Computed values

formula; space group; case; functional; remark; top optical phonon [cm-1]
Cs2Mg2PAs; P4mm; -; r2SCAN meta-GGA; without LO-TO splitting; 315
cubic NbO; Pm-3m; biaxially strained by +3% in the (110) plane, cell otherwise fixed; r2SCAN meta-GGA; without LO-TO splitting; 430
orthorhombic Sr2MnO3; Immm; -; rigid-ion Morse (force field); "doubtful: it relaxed to a cell whose proportions differ from the given one's by over 8%; without LO-TO splitting"; 574
orthorhombic Ti3Os; Immm; -; r2SCAN meta-GGA; without LO-TO splitting; 285
tetragonal CuIn4AlTe8; P-42m; -; DFT (PBEsol); without LO-TO splitting; 309
B7P2Bi3Sb2; R3m; at 7.5 GPa; SevenNet-l3i5 (machine-learned potential); without LO-TO splitting; 787
trigonal Tl2Ga2S3Te; P3m1; -; r²SCAN+D3(BJ); without LO-TO splitting; 278
orthorhombic MgGa2Se4; Cmcm; -; DFT (PBEsol); without LO-TO splitting; 240
trigonal Hf2TiPt9; P-3m1; -1.5% biaxial strain parallel to (0001); PET-OMAD-S (machine-learned potential); without LO-TO splitting; 204
orthorhombic Sr2Ru2NiIrAs4; C222; -; HSE06 hybrid DFT; without LO-TO splitting; 285
tetragonal Ti2MoNi; P4/mmm; -; DFT (PBEsol); without LO-TO splitting; 309
tetragonal Zn2PBr; P-4m2; -; PET-OMAD-S (machine-learned potential); without LO-TO splitting; 396
rhombohedral BaHfBi2; R-3m; -2% biaxial strain parallel to (0001); r2SCAN meta-GGA; without LO-TO splitting; 130
hexagonal Te2Se; P6_3mc; +3% uniaxial deformation along [1-100]; r²SCAN+D3(BJ); without LO-TO splitting; 197
monoclinic CaSF; C2/m; using the BaSF cell parameters; HSEsol+SOC; without LO-TO splitting; 502
trigonal SrCoO6Cl; P312; -; HSE06 hybrid DFT; without LO-TO splitting; 796
PtAu4; I4/m; -; DFT-LDA; without LO-TO splitting; 166
trigonal TlCdRhCl6; P312; -; DFT (PBEsol); without LO-TO splitting; 322
Ga6P5Sb; P3m1; -; GFN1-xTB (tight binding); without LO-TO splitting; 348
tetragonal NaCu2VSe4; P-42m; -; r2SCAN meta-GGA; without LO-TO splitting; 360
CdZnSeTe; I212121; at 8 GPa; Stillinger-Weber (force field); without LO-TO splitting; 330
rhombohedral CsIF6; R-3; +2% biaxial strain parallel to (10-10); r2SCAN meta-GGA; without LO-TO splitting; 564
SrAg2SnSi; I4mm; -; HSE06 hybrid DFT; without LO-TO splitting; 288
LaHgSbO; P4/nmm; on the lattice of LaHgAsO; DFT (PBEsol); without LO-TO splitting; 375